Computed values

At the DFT (LDA) level, ScInN2 (R-3m) shows a computed band gap of 1.8 eV. At the DFT-PBEsol level, La2NiTiO6 (Fm-3m) shows an E_f of -2.9 eV per atom. At the DFT-PBE level, BiMn2VO7 (Cm) shows an a of 7.353 angstrom, a unit cell dimension b of 7.123 angstrom, a cell length c of 5.404 angstrom, a ρ of 5.780 g/cm3, a mean NN distance of 1.860 angstrom and an angle between the a and c axes of the conventional cell of 102.1 degrees. At the PET-OMat-S+D3(BJ) (machine-learned potential) level, Sc2In2GaN5 (R3m) (+0.75% biaxial strain parallel to (0001)) shows a mean atomic volume of 12 Å^3/atom. According to PET-MAD-S 1.6 (machine-learned potential), HfZrAs2P2 (Pm) has a lowest Γ-point phonon frequency excluding acoustic modes (imaginary reported as negative) of 83.28 1/cm. According to mBJ, YLuScAlO6 (R3) (remark: doubtful) has an orientationally averaged effective hole mass (harmonic average) of 2.829 m_0. According to DFT (LDA), Cd2GeSiO6 (R3) has a computed band gap of 2.1 eV. According to MACE-MPA-0 (machine-learned potential), AuCu3-type YTl3 has an incompressibility of 48 GPa. According to DFT-r2SCAN, 4H-GeC (P63mc) (+2% biaxial strain in the (0001) plane) has a mean atomic volume of 12 Å^3/atom. According to MACE-MPA-0+D3(BJ) (machine-learned potential), La2LuAlO6 (C2/m) (-0.8% [001] uniaxial strain) has an energy relative to the unstrained structure of 0.668 meV atom⁻¹ and an axial stress under uniaxial loading (tensile positive) of -2.129 GPa. According to GW (G0W0@PBE), cubic strontium zirconate (Pm-3m) has a computed band gap of 4.9 eV. According to DFT-PBE, Sn3Ge2C (P3m1) has a ρ of 5.939 g/cm3, a mean NN distance of 2.384 angstrom, an a of 3.561 angstrom, a cell length c of 13.07 angstrom and a mean C-site bond distance (CN = 4) of 2.153 angstrom. According to LDA+SOC, CuAgCl2 (P4/mmm) (in the unit cell of NaAgCl2) (remark: doubtful) has a N(E) within ~0.2 eV of E_F of 0.061 states/eV per atom. According to DFT (LDA), NaCl-type zirconium monosulfide (remark: without LO-TO splitting) has an ω_max(Γ) of 271 1/cm. At the PET-MAD-S 1.6 (machine-learned potential) level, Pb3GeSn2 (P3m1) (remark: without LO-TO splitting) shows an ω_max(Γ) of 180 1/cm. At the DFT-r2SCAN level, LuTa3O9 (P21/m) (-2.25% (100) biaxial strain, out-of-plane dimension fixed) shows an energy relative to the unstrained structure of 16.72 meV atom⁻¹ and a mean in-plane stress σ_∥ (positive = tensile) of -9.550 GPa.